NaSm₃GeS₇ [P6₃] by DFT (r2SCAN) => Na-projected ⟨ωph⟩ 234 cm^-1, Sm-projected ⟨ωph⟩ 102 cm^-1, Ge-projected ⟨ωph⟩ 214 cm^-1, S-projected ⟨ωph⟩ 239 cm^-1
RhSi [P2₁/c] by DFT (r2SCAN) => ⟨ωph⟩ 248 cm^-1, Debye temp. (from avg. phonon frequency) 476 K, width of the largest phonon bandgap 0 cm^-1, energy of zero-point lattice vibrations 46.2 meV per atom, specific heat capacity at constant volume cV (T = 298 K) 0.334 J g⁻¹ K⁻¹
YbBi₂O₄Cl [P4/mmm] by DFT (r2SCAN) => Yb-projected ⟨ωph⟩ 126 cm^-1, Bi-projected ⟨ωph⟩ 116 cm^-1, O-projected ⟨ωph⟩ 401 cm^-1, Cl-projected ⟨ωph⟩ 121 cm^-1
CaMgGe [Pnma] by DFT (r2SCAN) => ⟨ωph⟩ 173 cm^-1, Debye temp. (from avg. phonon frequency) 331 K, width of the largest phonon bandgap 0 cm^-1, energy of zero-point lattice vibrations 32.1 meV per atom, specific heat capacity at constant volume cV (T = 298 K) 0.513 J g⁻¹ K⁻¹
SrMg2Sb2 [P-3m1] by r²SCAN+rVV10 => Sr-projected ⟨ωph⟩ 102 cm^-1, Mg-projected ⟨ωph⟩ 215 cm^-1, Sb-projected ⟨ωph⟩ 107 cm^-1
Cu₃NbSe₃S [R3m] by DFT (r2SCAN) => Cu-projected ⟨ωph⟩ 131 cm^-1, Nb-projected ⟨ωph⟩ 233 cm^-1, Se-projected ⟨ωph⟩ 160 cm^-1, S-projected ⟨ωph⟩ 274 cm^-1
CH₅ClNO₃PZn [P2₁/c] by r²SCAN+rVV10 => N-projected ⟨ωph⟩ 710 cm^-1, H-projected ⟨ωph⟩ 1738 cm^-1, Zn-projected ⟨ωph⟩ 178 cm^-1, C-projected ⟨ωph⟩ 801 cm^-1, P-projected ⟨ωph⟩ 620 cm^-1, O-projected ⟨ωph⟩ 494 cm^-1
rock-salt MnTe [Fm3̄m] by r²SCAN+rVV10 => Mn-projected ⟨ωph⟩ 116 cm^-1, Te-projected ⟨ωph⟩ 94 cm^-1
Sr₆FeIr₂O₁₂ [C2/m] by r²SCAN+U => ⟨ωph⟩ 283 cm^-1, Debye temp. (from avg. phonon frequency) 542 K, width of the largest phonon bandgap 30 cm^-1, energy of zero-point lattice vibrations 52.6 meV per atom, specific heat capacity at constant volume cV (T = 298 K) 0.378 J g⁻¹ K⁻¹
Bi₄MnS₇ [C2/m] by DFT (r2SCAN) => Bi-projected ⟨ωph⟩ 73 cm^-1, Mn-projected ⟨ωph⟩ 116 cm^-1, S-projected ⟨ωph⟩ 199 cm^-1
BaCaTe4 [P4/nbm] by r²SCAN+rVV10 => Ba-projected ⟨ωph⟩ 84 cm^-1, Ca-projected ⟨ωph⟩ 146 cm^-1, Te-projected ⟨ωph⟩ 91 cm^-1
MgSiAsP [Cc] by DFT (r2SCAN) => Mg-projected ⟨ωph⟩ 242 cm^-1, Si-projected ⟨ωph⟩ 345 cm^-1, As-projected ⟨ωph⟩ 169 cm^-1, P-projected ⟨ωph⟩ 291 cm^-1